Simulation summary

Task: estimate the transition-state theory on optB88-vdW//r²SCAN+rVV10 result for pentakis(dimethylamido)tantalum adsorbed on a full inhibitor layer of bis(dimethylamino)dimethylsilane (bound by SiMe2(NMe2)2 → SiC4H12N* + C2H6N*; 1.3 per nm²), less one molecule per cell, on clean (110) facet of W (1.48 nm² cell, gas at 10 Pa) (remark: not checked against measurements; its electronic state is in doubt; with estimated vibrations).
Answer: log10 θ_mol,eq (fractional, non-reactive) at 250 °C -3.8

Task: estimate the PBEsol + Boltzmann transport with a constant relaxation time result for the La-Pd-Ga compound LaPd2Ga (space group Pnma, orthorhombic) (r2SCAN structure, axes c < b < a) (remark: the same calculation in r2SCAN missed its lab check on Hall coefficients for a constant mean free path; a component's sign depends on the scattering that is assumed).
Answer: ordinary Hall coefficient for B ∥ a and ω_cτ ≪ 1 at 295 K (R_H < 0 for electrons) 3.97 ×10⁻¹⁰ m³/C, weak-field ordinary Hall coefficient at 295 K with the magnetic field along the b axis 1.07 ×10⁻¹⁰ m³/C, initial slope dρ_H/dB of the ordinary Hall resistivity at 295 K for B ∥ c (negative if electron-like) 4.39 ×10⁻¹⁰ m³/C and ordinary R_H at 295 K (low-field limit, directional average, negative if electron-like) 3.15 ×10⁻¹⁰ m³/C

Q: What does r²SCAN+rVV10 give for Co_6/TiN(111)-Ti (clean surface, Ti-terminated) (lowest form found, unreacted with the surface) (remark: this method missed its lab check; the program warned about an electronic state; the slab's magnetism may be an artefact; a cluster changed between flat and heaped in this method)?
A: The energy cost of splitting off one atom as an isolated adatom is 0.63 eV.

Task: estimate the r²SCAN ΔSCF on r²SCAN+rVV10 geometries result for a Mo atom (bonded to 2 O and 2 Cl, and to 2 Ru and Al of the surface) of intact adsorbed MoO2Cl2 on bare RuAl(110) (coverage 1.00 per nm²) (remark: its lab check passed, but had no case like this; partly dissociated, with a bond stretched by over 18%; its calibration, in a metal, may not carry over; at best metastable, as a reacted form is lower; less sure for a transition metal in a compound).
Answer: binding energy E_b of the molybdenum 3d5/2 level with respect to the Fermi energy after calibration to one experimental line 229.46 eV

Q: What does r²SCAN+rVV10 give for the reaction Ga-O + HF → Ga-F + H-O of one molecule with one Ga-O bond in amorphous phase of InGaZnO4 (at one 1.91 Å bond picked for a low transition state, with the attacked Ga bonded to 5 O, and the leaving O to 2 Ga and 1 In at angles of 104° and 105° to the bond) (remark: a learned potential made the glass; other bonds change too; the molecule falls apart with no barrier)?
A: The change in zero-point energy on reaction (from the free molecule and the empty glass) is 0.11 eV.

Q: What does PBE0-D3(BJ) give for the gas-phase reaction ScCl3(NCMe) → ScCl3 + MeCN (NCMe: acetonitrile)?
A: The interatomic distance from scandium to the nitrogen atom of the leaving ligand in the reactant is 2.229 Å, the summed Wiberg-Mayer bond order to the departing ligand is 0.37, the relaxed stretching force constant of the bond being broken is 106 N/m, the q_Bader(LG), reactant (LG = leaving group) is 0.07 e and the unrelaxed electronic dissociation energy is 144 kJ/mol.

Task: estimate the ωB97M-V//r²SCAN+rVV10 result for butyl(dimethylamino)dimethylsilane adsorbed on amorphous HfO2 with 6.7 OH per nm² (1.19 nm² cell) (remark: not checked against measurements; crowded by its periodic images; one patch of a glass that a learned potential made).
Answer: molecular adsorption energy (negative if bound) -1.61 eV

Task: estimate the TASK result for substitutional tungsten (W_Ga) with additional hydrogen near the a-Al2O3/a-InGaZnO4 heterointerface (0.5 Å into the amorphous InGaZnO4 from interface 1) (remark: one site in one model; one charge is only metastable; the glass itself may hold the carrier; the passivant doesn't stay bonded at the defect; includes a wider rearrangement of the stack; the same calculation in HSE06 missed its lab check).
Answer: thermodynamic charge-state transition energy (+4/+3) measured from the valence band top of amorphous InGaZnO4 3.38 eV

Task: estimate the r²SCAN ΔSCF on r²SCAN+rVV10 geometries result for a Si atom (bonded to 4 I) of intact adsorbed SiI4 on bare Si(100) in the p(2×2) buckled-dimer reconstruction (coverage 0.85 per nm²) (remark: not checked against measurements; at best metastable, as a reacted form is lower).
Answer: ΔBE_initial(Si 2p3/2) vs. Si bonded to 4 I in SiI4(g) 0.43 eV

Q: What does scalar-relativistic MP2 give for an isolated Ar⁰–Lu⁰ atom pair (lowest electronic state found, head-on collision, by centre-of-mass energy) (remark: not checked against measurements)?
A: The distance of closest approach at 1 eV is 2.437 Å, the distance of closest approach at 3 eV is 2.049 Å, the distance of closest approach at 10 eV is 1.701 Å, the distance of closest approach at 30 eV is 1.392 Å, the distance of closest approach at 100 eV is 1.075 Å and the distance of closest approach at 300 eV is 0.825 Å.

Q: What does r2SCAN meta-GGA give for tantalum at the coincidence-lattice interface of molybdenum (110) with the oxygen-terminated (0001) face of α-quartz SiO2 (one solute atom per 1.19 nm², matched at 17:6 surface cells, rotated by 4.7°, SiO2 strained by -0.9% and -4.3%) (remark: this method missed its lab check; an idealized interface, with no sites tried inside the SiO2; the partner has distorted; the conductor would break within itself first; the fracture surfaces are metastable; the bare oxygen-rich face may have a lower form)?
A: The change in Griffith work of interfacial separation per solute atom (Rice-Wang, negative if embrittling), solute on the molybdenum fracture surface is 0.46 eV and the solute-induced change in work of separation, with the solute on the Mo side after fracture is 0.06 J/m2.

Task: estimate the HSE06 on r²SCAN geometries result for an O atom (bonded to 1 In and 2 Ga; 2.60 Å from the defect) at an O vacancy (charge 0; the missing O was bonded to 1 In and 2 Ga; nearest metals Ga at 1.4 Å, Ga at 1.7 Å, In at 2.3 Å, Ga at 3.5 Å and Zn at 3.6 Å) in amorphous indium gallium zinc oxide with an atomic ratio of In:Ga:Zn = 2:3:1 (remark: such values missed their lab check; a learned potential made the glass).
Answer: C_Q(¹⁷O) 5.87 MHz

Q: What does r²SCAN+rVV10 give for pseudomorphic Pt on Pd(100) (3 monolayers) (remark: the slab's magnetism may be an artefact)?
A: The Φ is 5.82 eV, the closest film–substrate contact to Pd, first film layer is 2.77 Å, the first-layer Bader charge per atom is -0.06 e, the surface-layer spin moment per atom, magnitude, from Hirshfeld analysis is 0.22 μ_B and the top-layer ε_d relative to E_F is -2.29 eV.

Q: What does scalar-relativistic ωB97M-V give for an isolated C⁰–Kr⁰ atom pair (lowest electronic state found, relative to the separate atoms) (remark: not checked against measurements)?
A: The V(r = 0.9 Å) is 72.09 eV, the V(r = 1 Å) is 44.91 eV, the V(r = 1.1 Å) is 27.95 eV, the V(r = 1.2 Å) is 17.47 eV, the V(r = 1.3 Å) is 11.02 eV and the V(r = 1.4 Å) is 7.034 eV.

Q: What does RPBE//rev-vdW-DF2 give for the reaction SiF2* → SiF* + F* on Mo(110) precovered with 10.7 O per nm² (1.12 nm² cell) (remark: not checked against measurements; the layer rearranges into a higher form than its reference, and a lower one may exist; the layer has a lower arrangement that the search missed)?
A: The energy change of the surface reaction, each species adsorbed on its own is -0.25 eV.

Task: estimate the ωB97M-V/C-PCM//B3LYP-D4 result for aqueous-phase Si–O bond cleavage by H2O, aided by H3PO4, in the SiO_xN_y model cluster Si(NHSiH3)2(OH)-OSiH3 (3 further explicit waters, etchant at 1 mol/L, associative path) (remark: this method missed its lab check; in ωB97M-V/SMD it lies below a neighboring minimum, so is no barrier from that side).
Answer: ΔG(separated reactants → TS2) at 25 °C (H transfer) 35.0 kJ/mol and Gibbs free energy change at 25 °C from the isolated reactants to the third transition state (transfer of hydrogen) 53.1 kJ/mol

Q: What does r²SCAN+rVV10 give for polar orthorhombic ZrO2 (space group 29) with cation-site Sr at 6.25% and compensating O vacancies on 3.12% of the O sublattice ((111) film at 0% biaxial strain, one quasi-random Zr30Sr2O62 cell, single domain, axis 1 the long one and 3 along the polarization as counted from fluorite)?
A: The clamped-ion contribution to the piezoelectric constant e33 is 0.55 C/m2, the internal-strain contribution to the piezoelectric constant e33 is -2.13 C/m2 and the C33 (clamped-ion) is 399 GPa.

Task: estimate the transition-state theory on r²SCAN+rVV10 result for tetrakis(dimethylamido)hafnium adsorbed on a full inhibitor layer of acetic acid (bound by AcOH + OH* → C2H3O2* + H2O; 5.4 per nm²) on amorphous Al2O3 with 7.2 OH/nm² (1.11 nm² cell, gas at 10 Pa) (remark: not checked against measurements; one patch of a glass that a learned potential made; the reference layer relaxed to a lower form; the slab has a lower form; with estimated vibrations).
Answer: log10 θ_mol,eq (fractional, non-reactive) at 250 °C -9.6

Task: estimate the RPBE + defect scattering theory result for P on Ta's site in Ta (space group Im-3m).
Answer: specific residual resistivity (dilute limit) 5.77 μΩ cm per at.%

Q: What does ωB97X-D3(BJ) give for gaseous AsH(tBu) (name: (tert-butyl)hydridoarsenic)?
A: The As–H distance (center to ligand) is 1.527 Å, the As–C distance (center to ligand) is 1.983 Å and the C-As-H bond angle is 94 °.

Q: What does PBE0-D3(BJ) give for gaseous [AlMe2Cl]2?
A: The electric dipole moment is 0.01 D, the orbital energy of the HOMO is -7.66 eV, the calculated energy difference between the LUMO and the HOMO is 7.23 eV, the zero-point vibrational energy (ZPVE) is 385.8 kJ/mol, the standard molar entropy S°_m(298 K) is 509 J/(mol K) and the strongest infrared absorption peak, harmonic wavenumber is 722 cm⁻¹.

Q: What does r2SCAN meta-GGA give for a Zn atom (bonded to 4 O; 3.52 Å from the defect) at an O vacancy (charge +2; the missing O was bonded to 2 In, 1 Ga and 1 Zn; nearest metals Zn at 1.9 Å, Ga at 2.0 Å, In at 2.4 Å, In at 2.6 Å and Ga at 3.3 Å) in amorphous In-Ga-Zn oxide (In:Ga:Zn = 2:1:2) (remark: such values missed their lab check; a learned potential made the glass)?
A: The C_Q(⁶⁷Zn) is 33.5 MHz and the asymmetry parameter η of the electric field gradient tensor is 0.56.

Q: What does PBEsol (partly with r²SCAN force constants) + T-matrix and Boltzmann transport give for a Na substitutional on B (NaB) in zincblende BN (charge +1, 3 unpaired electrons, no free-carrier scattering, 1e20 defects/cm³) (remark: the same calculation in r2SCAN missed its lab check on dopants that give free carriers; the defect's scattering is probably a little low; leaves out scattering by the defect's spin or reorientation; from a small supercell, whose images affect the defect strongly)?
A: The phonon thermal conductivity at 300 K with defect-induced force-constant changes but no mass difference is 336 W/mK.

Task: estimate the r2SCAN meta-GGA result for Mg solute at a Σ17 [001](410) symmetric tilt GB in fcc Cu (one solute atom per 0.79 nm²) (remark: not checked against measurements).
Answer: FS segregation energy with the solute staying at the site exposed by cleavage, substitutional site in bulk Cu as zero (negative = bound) -0.81 eV

Task: estimate the ωB97M-V//ωB97X-D3(BJ) result for the gas-phase reaction ZrOF2⁻ → ZrF2 + O⁻ (remark: not checked against measurements; a ground state's spin is unsure).
Answer: ΔE_diss(0 K) 7.55 eV

Task: estimate the r²SCAN with half a core hole result for an O atom (neighbours Zn at 1.94 Å (which has 4 O), Zn at 1.96 Å (4 O), Zn at 1.97 Å (4 O), Zn at 2.05 Å (5 O)) in amorphous indium gallium zinc oxide with an atomic ratio of In:Ga:Zn = 1:1:4 (defect-free, quenched sample 4, 1 eV broadening, energy scale calibrated to ZnO's measured peak) (remark: such values missed their lab check; a learned potential made the glass).
Answer: O K-edge XANES onset energy at σ = 0.25 Mb 531.87 eV, centroid energy of the O K-edge absorption spectrum between 528 and 548 eV 539.01 eV, photon energy of the 1st of 3 absorption maxima at the oxygen K edge 535.3 eV, energy position of oxygen K-edge XANES peak 2 of 3 539.1 eV and O K-edge XANES peak position (peak 3 of 3) 545.7 eV

Q: What does scalar-relativistic MP2 give for an isolated C⁰–As⁰ atom pair (lowest electronic state found, relative to the separate atoms) (remark: not checked against measurements)?
A: The V(r = 0.125 Å) is 9441.7 eV, the V(r = 0.15 Å) is 6803.7 eV, the V(r = 0.2 Å) is 3868.5 eV, the V(r = 0.25 Å) is 2430.4 eV, the V(r = 0.3 Å) is 1650.2 eV and the V(r = 0.35 Å) is 1161.7 eV.

Q: What does DFT-LDA give for rock salt GaN with Ca on 4.17% of the cation sites and Hf on 4.17% of the cation sites (stress-free, one quasi-random Ga44Ca2Hf2N48 cell) (remark: not checked against measurements)?
A: The unit-cell parameter a is 4.229 Å.

Q: What does scalar-relativistic PBE0 give for an isolated Ne⁰–Ba⁰ atom pair (lowest electronic state found, head-on collision, by centre-of-mass energy) (remark: not checked against measurements)?
A: The distance of closest approach at 1 eV is 2.224 Å, the distance of closest approach at 3 eV is 1.927 Å, the distance of closest approach at 10 eV is 1.602 Å, the distance of closest approach at 30 eV is 1.289 Å, the distance of closest approach at 100 eV is 0.983 Å and the distance of closest approach at 300 eV is 0.751 Å.

Task: estimate the B2GP-PLYP-D3(BJ)//ωB97X-D3(BJ) result for dissociative ionization of gas-phase POCl3 by electron impact to give POCl2⁺ + Cl + 2e⁻ (remark: not checked against measurements).
Answer: thermochemical threshold E_th(0 K) 12.45 eV

Q: What does DD-PBE0 on HSE06 geometries give for a N–Ga defect pair (NO–GaSi) in α-quartz SiO2 (space group P3221, trigonal) (charge -1, spin 1/2, about C1 symmetry, nucleus: O with 2 Si at 1.60 to 1.63 Å, 2.81 Å from the atom with the most spin)?
A: The ¹⁷O Fermi contact term is 1.43 MHz, the electron–nuclear dipolar coupling constant T for ¹⁷O (A∥ = A_iso + 2T) is -1.01 MHz, the ¹⁷O quadrupolar coupling constant C_Q is -5.43 MHz and the spin-up minus spin-down electron count in the atom's Voronoi cell is 0.004 electrons.

Task: estimate the rev-vdW-DF2//r²SCAN+rVV10 result for Cl adsorbed on clean Ni(111), coverage 19.2 nm⁻² (0.62 nm² cell) (remark: a lower structure may exist; a rebuilt layer, which a real surface needn't reach; its electronic state is in doubt; r2SCAN+rVV10 missed its lab check on level shifts).
Answer: Φ 6.41 eV and ΔΦ relative to the unmodified surface 1.06 eV